Calculated properties

r²SCAN+U run on Ba2LaWO6 (space group P21/c) finished: quadrupole coupling size (La) = 37.6 MHz, highest NQR line (La) = 7.94 MHz, field gradient Vzz (W) = 12.3 ×10²¹ V/m², field gradient's asymmetry (W) = 0.44
r²SCAN+rVV10 run on monoclinic K₃NpS₆Sn₂ (space group C2/m) finished: states at the Fermi level = 0.28 per eV per atom
DFT-r2SCAN run on monoclinic LiCm₂RuO₆ (space group P2₁/c) finished: energy above hull = 0.0 meV/atom, cohesive energy = 5.84 eV/atom, density = 9.81 g/cm³, net moment = 11 μB per formula unit, formation energy with spin-orbit coupling = -2.581 eV/atom
r²SCAN+U run on monoclinic CrO₆P₂ (space group C2/c) finished: mean electron effective mass = 45.00 m_e
r²SCAN+rVV10 run on monoclinic C₁₈H₁₂CoN₂S₂ (space group P2₁/c) finished: field gradient Vzz (N) = -6.58 ×10²¹ V/m², field gradient's asymmetry (N) = 0.10, quadrupole coupling size (N) = 3.25 MHz, highest NQR line (N) = 2.52 MHz, field gradient Vzz (Co) = -15.8 ×10²¹ V/m², field gradient's asymmetry (Co) = 0.61
DFT-r2SCAN run on rhombohedral InIr₄Sc₃ (space group R3̄m) finished: permittivity at 633 nm (ε1) = -5.1, permittivity at 633 nm (ε2) = 16
DFT-r2SCAN run on Zr2Ni4AlSb (space group P-3m1) finished: mean Bader charge (Zr) = 1.63 e, mean Bader charge (Ni) = -1.12 e, mean Bader charge (Al) = 1.52 e, mean Bader charge (Sb) = -0.31 e
r²SCAN+rVV10 run on rhombohedral SSeTi (space group R3m) finished: interband onset = 0.37 eV, plasmonic quality −ε1/ε2 at 633 nm = 0.11, sunlight absorbed by an opaque piece = 59 %, daylight through a 10 nm film = 52 %, width of hyperbolic range = 0.00 eV, mean interband ε2 from 800 to 2500 nm = 11
DFT-r2SCAN run on monoclinic AlBi₃Mo₂O₁₂ (space group C2/c) finished: electron density of states mass = 8.6 m_e, effective density of conduction states at 300 K = 6.3e+20 per cm³, distance to the next conduction band = 0.00 eV, hole mass = 2.6 m_e, hole density of states mass = 4.7 m_e, effective density of valence states at 300 K = 2.6e+20 per cm³
GW (G0W0@r²SCAN) run on cubic NbSe₄Tl₃ (space group I4̄3m) finished: theoretical band gap = 2.91 eV
DFT-r2SCAN run on monoclinic Au₂IrLa₃ (space group C2/m) finished: nearest neighbours (La–Ir) = 2.89 Å, nearest neighbours (La–Au) = 3.06 Å
DFT-r2SCAN run on monoclinic Ni₂ScZn₂ (space group C2/m) finished: states at the Fermi level = 0.52 per eV per atom
DFT-r2SCAN run on tetragonal GaReSi (space group P4/nmm) finished: bulk over shear modulus = 1.29, longitudinal sound speed = 6.23 km/s, transverse sound speed = 3.85 km/s, mean sound speed = 4.24 km/s, Debye temperature = 529 K, minimum lattice thermal conductivity = 1.4 W/(m K)
DFT-r2SCAN run on orthorhombic CoIr₂La₈Ni (space group Cmmm) finished: mean Bader basin volume (La) = 31.7 Å³, mean Bader basin volume (Co) = 30.6 Å³, mean Bader basin volume (Ni) = 32.2 Å³, mean Bader basin volume (Ir) = 38.5 Å³
r²SCAN+rVV10 run on monoclinic PtSe₄Sn (space group P2/m) finished: mean electron effective mass = 0.59 m_e
DFT-r2SCAN run on PdAu14In (space group Amm2) finished: states at Fermi level with spin-orbit coupling = 0.30 per eV per atom